{"formula": "TiN", "sg": "Fm-3m", "case": "dissolved Ag, rich limits set by the pure elements or spontaneous vacancies, ignoring other compounds", "xc": "DFT-r2SCAN", "remark": "this method missed its lab check", "Q (V_Ti mechanism, equilibrium, Ti-rich, from the most stable site) [eV]": 5.56, "equilibrium activation energy Q for diffusion via N vacancies in the Ti-rich limit, measured from its lowest-energy site [eV]": 3.82, "equilibrium activation energy Q for diffusion via Ti vacancies in the N-rich limit, measured from its lowest-energy site [eV]": 3.34, "Q (V_N mechanism, equilibrium, N-rich, from the most stable site) [eV]": 10.46}
{"formula": "hexagonal Ti5Si3", "sg": "P63/mcm", "case": "Ru solute, chemical potentials bounded by the elemental phases or spontaneous vacancy formation, competing compounds not considered", "xc": "DFT-r2SCAN", "remark": "this method missed its lab check", "Q (V_Ti mechanism, equilibrium, Ti-rich, from the most stable site) [eV]": 6.10, "equilibrium activation energy Q for diffusion via Ti vacancies in the Si-rich limit, measured from its lowest-energy site [eV]": 4.50}